First-principles data

With r2SCAN+rVV10, we obtain for the reaction OH* + MeSO3H → O3SMe* + H2O (MeSO3H = methanesulfonic acid) on amorphous Al₂O₃ with 7.2×10¹⁴ OH/cm² (1.11 nm² cell) (remark: one patch of a glass that a learned potential made; the slab has a lower form) a length of the new Al-O bond in the product of 1.84 angstrom. Calculations on the reaction NH2* + EtOH → OEt* + NH3 (EtOH = ethanol) on AlN(0001) with a mixed 3:1 NH₂:NH₃ termination, one group on every top Al atom (1.00 nm² cell) with r2SCAN+rVV10 (remark: the polar slab has an unscreened field) yield a length of the new Al-O bond in the product of 1.77 angstrom. Calculations on the reaction O-H* + AlMe3 → O-AlMe2* + CH4 (AlMe3 = trimethylaluminium) on model SiOCH: methylated a-SiO₂, 2.8 Si-CH₃ nm⁻², 1.4 OH nm⁻² (1.45 nm² cell) with r2SCAN+rVV10 (remark: one patch of a glass that a learned potential made; the slab may have a lower form) yield a length of the new Al-O bond in the product of 1.71 angstrom. With r2SCAN+rVV10, we obtain for the reaction O-H* + AlMe2(OiPr) → O-AlMe(OiPr)* + CH4 (first ligand exchange) on hydroxylated monoclinic HfO2(001), with 7.6 bridging OH per nm² (1.06 nm² cell) a length of the newly formed Al–O bond in the product of 1.78 angstrom. With r2SCAN+rVV10, we obtain for the reaction O-H* + AlMe3 → O-AlMe2* + CH4 (AlMe3 = trimethylaluminium) on TiN(111) covered by a complete O layer continuing the N sublattice, with H on one third of the O atoms (0.93 nm² cell) a length of the new Al-O bond in the product of 1.75 angstrom.